Computed values

formula	system	method	remark	result
the reaction N2* → 2 N* on Ir(111) precovered with 7.8 NH per nm²	1.03 nm² cell	harmonic transition-state theory on optB88-vdW//rev-vdW-DF2	the same calculation in rev-vdW-DF2 missed its lab check on clean surfaces' barriers; the layer has a lower arrangement that the search missed; the layer rearranges into a higher form than its reference, and a lower one may exist	lg(k_rev/s⁻¹) at 300 °C, site-normalised, unit coverages -2.5; log₁₀ of the reaction probability per gas-surface collision at 300 °C, without blocking by the layer -31.8
elementary step HCOOH* → CHOH* + O* on C2H5-covered Ru(0001) with 4.9 preadsorbed C2H5 per nm²	supercell area of 1.02 nm²	harmonic transition-state theory on RPBE//rev-vdW-DF2	the layer rearranges into a higher form than its reference, and a lower one may exist; an adsorbed state may be short-lived; the layer has a lower arrangement that the search missed; the barrier may be too high, as the path starts above the reactants' lowest state; the search may have missed a lower arrangement of the layer	lg(k_rev/s⁻¹) at 300 °C, site-normalised, unit coverages 0.6